## AlSr2O3H [I4mm, tetragonal], +1.5% equibiaxial strain in (110)
DFT-PBEsol results
remark: without LO-TO splitting
highest Γ-point phonon frequency: 886 cm⁻¹

## Ga3Ru4Zr [P4/mmm, tetragonal]
MACE-MPA-0 (machine-learned potential) results
remark: without LO-TO splitting
highest Γ-point phonon frequency: 224 cm⁻¹

## InMgSrLa [F-43m, cubic]
PET-OMat-S (machine-learned potential) results
remark: without LO-TO splitting
highest Γ-point phonon frequency: 162 cm⁻¹

## Ir4ZrMg3 [P4/mmm, tetragonal]
SevenNet-0 (machine-learned potential) results
remark: without LO-TO splitting
highest Γ-point phonon frequency: 322 cm⁻¹